r²SCAN run on amorphous oxide with a metal composition of In:Ga:Zn = 1:4:1, O atom (bonded to 3 Ga at 1.86 to 1.99 Å), melt-quench model no. 7, without defects (remark: such values missed their lab check; a learned potential made the glass) finished: ¹⁷O quadrupole coupling C_Q (eQV_zz/h) = 5.92 MHz, EFG asymmetry parameter η = 0.31
HSE06 ΔSCF on r²SCAN+rVV10 geometries run on amorphous InGaZnO4 with a surface OH density of 6.9 nm⁻², N atom (in C2H7NSi; bonded to 2 C and Si; accepting an H bond from O) of the adsorbed product of the step O-H* + O-SiH(NMe2)2* → (O)2SiH(NMe2)* + HNMe2 (earlier: SiH(NMe2)3 binds at O-H and loses NMe2 as HNMe2), adsorbate coverage of 0.86 per nm² (remark: not checked against measurements; one small patch, and a learned potential made the glass; the surface is metastable, as it has a lower form; the product may have lower forms) finished: N 1s core-level shift (CLS) referenced to N with 2 C and one Si as bonded neighbors in the free tris(dimethylamino)silane (3DMAS) molecule = -0.64 eV
r²SCAN ΔSCF run on amorphous oxide with a metal composition of In:Ga:Zn = 4:1:1, O atom (of a hydroxyl; neighbours Zn at 2.07 Å (which has 5 O), In at 2.25 Å (6 O), In at 2.31 Å (6 O); H at 0.969 Å; 0.97 Å from the defect) at interstitial H (charge -1; as a hydroxyl; nearest metals Zn at 2.4 Å, In at 2.5 Å, Zn at 2.7 Å, In at 2.8 Å and In at 3.0 Å) (remark: a learned potential made the glass; it may ionize in a larger cell; metals trap two of the electrons, and in HSE06 such forms are almost never as stable as charge +1; without the cell's charged background, about 0.2 eV higher per unit of positive charge) finished: O 1s core-level shift (CLS) from the mean O binding energy in the pristine film = 1.21 eV
HISS + one-dimensional multiphonon theory with HSE06 coupling run on Si (silicon), pair made of a F interstitial defect and an O interstitial defect, overall spin moment 0 μB when the defect charge is +1, 1 μB when it is 0 (remark: one charge is never the lowest (negative U); from an extrapolated curve; such values missed their lab check badly, and real capture can be far faster) finished: direct non-radiative multiphonon capture cross-section for electrons at 300 K, defect initially in charge state +1 = 3.3e-14 cm²
HSE06 run on hafnon (hafnium silicate), pair made of a N-for-O substitution and a Ti-for-Hf substitution, ground-state structure at each charge state q (remark: not checked against measurements) finished: E(0/1-) - E_VBM = 2.23 eV, rate of change with pressure of ET − EV for the (0/-1) level = 14 meV/GPa, pressure coefficient of EC − ε(0/-1) = 11 meV/GPa
rev-vdW-DF2 run on bare Ag(111), ordered monolayer of the phosphonic acid C4H11O3P (R-PO(OH)2 → RPO3* + H2, R = butyl), 4.63 molecules per nm², 1 per cell (remark: this kind of calculation missed its lab check) finished: height of the monolayer's topmost atom above that of the uncoated surface, excluding hydrogen atoms = 6.8 Å
r²SCAN run on Ti substituting for Cu at the coincidence interface of Al-terminated θ-CuAl2(001) with Ti(0001), one impurity atom per 1.08 nm², near-coincidence match of 3:15 surface cells, in-plane rotation 15°, misfit accommodated by straining the titanium 0.1% and -3.6% (remark: this method missed its lab check; an idealized interface, with no sites tried inside the Ti; the partner has distorted; the host has moments that may be an artifact; the interface was relaxed in a higher electronic state; may depend strongly on the coverage; the conductor would break within itself first; the fracture surfaces are metastable) finished: Rice-Wang embrittlement energy per solute atom, signed negative for embrittlers and positive for cohesion enhancers, solute ending up on the Ti fracture surface = 1.44 eV, change in work of separation per unit area (solute on the Ti fracture surface) = 0.21 J/m²
r²SCAN run on hydrogen interstitial (H_i) in a-In-Si-Zn-O with In:Si:Zn = 3:1:2, mean across O sites with 3 In in the first coordination shell (remark: a learned potential made the glass; not checked against measurements) finished: relative energy with respect to the average oxygen site, charge +1 = -0.31 eV